{"formula": "double perovskite Ca2CrSbO6", "xc": "r2SCAN+U", "E_form [eV/atom]": -2.64}
{"formula": "Ir3Zn8", "sg": "C2/m", "xc": "r²SCAN", "E_form [eV/atom]": -0.24}
{"formula": "β-Mg3As2", "sg": "P-3m1", "observed": "Mg3As2 (phase not stated): formation enthalpy = -88.8 kcal/mol, or -0.77 eV/atom (298 K)", "xc": "r2SCAN+rVV10", "E_form [eV/atom]": -0.76}
{"formula": "Fe64SnSi63", "sg": "Pm-3m", "xc": "r²SCAN", "E_form [eV/atom]": -0.24}
{"formula": "Pd2AuBi", "sg": "Fm-3m", "xc": "r2SCAN+rVV10", "E_form [eV/atom]": -0.20}
{"formula": "Ba8HfSn7O24", "sg": "I4/mmm", "xc": "r²SCAN", "E_form [eV/atom]": -2.62}
{"formula": "Pr3CuSi3", "sg": "Imm2", "xc": "r2SCAN+rVV10", "E_form [eV/atom]": -0.75}
{"formula": "Nd5Sb4Te", "sg": "I4/m", "xc": "r2SCAN+rVV10", "E_form [eV/atom]": -1.54}
{"formula": "BaAg2SiS4", "sg": "I222", "xc": "r²SCAN", "E_form [eV/atom]": -1.07}
{"formula": "Sc2SeS2", "sg": "Immm", "xc": "r²SCAN", "E_form [eV/atom]": -2.11}
{"formula": "Sr2AlGe3", "sg": "Pnma", "xc": "GGA-PBEsol", "E_form [eV/atom]": -0.53}
{"formula": "ScIn2Se4", "sg": "R-3m", "xc": "optB86b-vdW", "E_form [eV/atom]": -0.86}